Calculations on the neutral Al(Sb) defect in ordered AlP0.25As0.5Sb0.25 (No. 160) (periodic cell with 32 atoms) with GGA-PBE (remark: doubtful) yield a net spin moment of the cell of 0.206 μB and a largest spin moment on one atom of 0.019 μB.